Simulation summary

Within ensemble Monte Carlo (on r2SCAN's valleys corrected by HSE06), InAlP2 (P-4m2) (bands: hse06, direction: fastest, kelvin: 300, field: 100, length: 50) is found to have a μe along the field (Monte Carlo) of 420 cm² V⁻¹ s⁻¹.
The (100) surface of Na4AgAu (I422) was studied in r2SCAN meta-GGA, where its work function equals 2.47 eV.
Within the bands' velocities (r2SCAN, with PBEsol's spin-orbit correction), TaNbMo2 (Fm-3m) (spin-orbit: if heavy) is found to have a ħω_p (r2SCAN, incl. any SOC correction) of 7.93 eV.
Within r2SCAN meta-GGA, Sr2CaTi3Pd6Sb6 (P-3m1) (remark: the magnetic order is undecided) is found to have a largest site-resolved magnetic moment of 0.91 Bohr magnetons, a saturation magnetization of 0.10 T, an absolute value of the spin polarization at EF of 15 % and a magnetic energy difference ΔE = E_other − EFM (lowest-energy other order) of 0.0 meV per magnetic atom.
Within r2SCAN+rVV10, In3AlGeSiAs4 (Pmn21) is found to have a formation energy per atom of -0.31 eV per atom.
The (11-20) surface of GaN (R3m) was studied in r2SCAN meta-GGA, where its VBM depth below vacuum equals 6.00 eV. In the lab, GaN (P63mc) shows an ionisation energy of 7.5 eV (p-type; sum of electron affinity and band gap).
Within r2SCAN meta-GGA, D019 WIr3 is found to have a formation energy per atom of -0.37 eV per atom.
MnAs2 (I212121) was studied in r2SCAN meta-GGA, where its theoretical density equals 5.07 g cm⁻³, its energy relative to competing phases equals 150 meV/atom and its cohesion energy equals 3.14 eV per atom.